Simulation summary

At the PBEsol at r²SCAN's lattice level, C on N's site next to a vacancy of N in wurtzite AlN [P63mc] (charge +3, Cs symmetry, atom: the defect's C, with 4 Al as neighbours) shows an Einstein frequency along the stiffest axis (all other atoms fixed) of 769 cm^-1.